{"formula": "fluorinated monoclinic ZrO2(-111), with 18.0 F per nm²", "case": "ligand transfer F* + GeCl4 → Cl* + GeFCl3, which hands Cl to a top Zr atom (originally bonded to 5 F and 3 O), 1.33 nm² cell", "xc": "RPBE//r²SCAN+rVV10", "remark": "not checked against measurements; the starting site has a lower form; the surface is metastable, as it has a lower form", "binding energy of the reactant on the surface before reaction (negative if bound) [eV]": 0.35, "energy change of reaction, separated reactants to products after desorption [eV]": 0.65, "energy of reaction from the isolated reactants to the adsorbed products, without desorption [eV]": 2.00, "product desorption energy [eV]": -1.36}
{"formula": "β-Si3N4(0001) with 6.0 NH2 and 6.0 NH per nm²", "case": "reaction N-H* + SiH2(NEt2)2 → N-SiH2(NEt2)* + HNEt2 (first ligand exchange), 1.50 nm² cell", "xc": "ωB97M-V//r²SCAN+rVV10", "remark": "not checked against measurements", "pre-reaction adsorption energy, negative when bound [eV]": -0.71, "energy change on going from the separated reactants to the separated products [eV]": -0.49, "E_rxn at the most stable site found (separated products vs. separated reactants) [eV]": -0.56, "energy of reaction from isolated reactants to adsorbed products, before any product desorbs [eV]": -0.85, "desorption energy of the gaseous product [eV]": 0.36}